formula & symmetry & case & functional & remark & result \\
\hline
TiVC$_2$ & #123 & (110)-oriented surface, 8.4 Å thick film & GGA-PBEsol & - & ⟨d$_{NN}$⟩ 2.038 Å; slab thickness between the outermost nuclei 6.410 Å; minimum nearest-neighbour distance 1.922 Å \\
Ge$_4$STe$_3$ & #8 & neutral interstitial H atom, relative to the pure elements, supercell of 32 atoms & r2SCAN meta-GGA & - & defect formation enthalpy ΔH$_f$ 0.98 eV \\
B20 RhSi & #198 & Ga substitutional on Si, 1/16 substitution & GGA-PBE & doubtful & substitutional energy 0.21 eV \\
Ge$_3$C & #156 & neutral C monovacancy, 36-atom supercell & GGA-PBE & - & average DOS within approximately ±0.4 eV of the Fermi level 0.207 states/eV per atom \\
CoSi2 & P-3m1 & (11-20) surface, 4.2 Å film & GGA-PBE & - & average DOS within approximately ±0.2 eV of the Fermi level 0.997 states/eV per atom \\
HfSiSe & #129 & (100)-oriented surface, 7.1 Å thick film & revPBE & - & electron affinity χ 4.77 eV \\
beta-FeB & #62 & (001)-oriented surface, 8.0 Å thick film & GGA-PBE & - & net spin moment 0.90 μB per atom \\
TiRh & #166 & - & GGA-PBE & - & average DOS within approximately ±0.2 eV of the Fermi level 0.954 states/eV per atom; mean Fermi velocity ⟨v$_F$⟩ 4.363 10⁵ m/s \\
SnGe & #166 & (0001)-oriented surface, 7.2-Å-thick slab passivated with hydrogen & GGA-PBE & - & surface energy γ relative to the bulk crystal and gas-phase H$_2$ 0.408 J m-2 \\
LaSbTe & #129 & (100)-oriented surface, 8.7 Å thick film & GGA-PBE & doubtful: it includes the strain energy of another functional's geometry & surface energy γ 0.69 J m-2 \\
β-Sn$_3$N$_4$ & #176 & neutral Sn monovacancy, 28-atom supercell & GGA-PBE & - & M$_{tot}$ per cell 4 μB \\
In$_3$Al$_3$P$_3$Sb$_2$As & #157 & (10-10)-oriented surface, 12.6 Å thick film & RPBE+D3 & - & E$_{vac}$ − E$_{VBM}$ 4.57 eV \\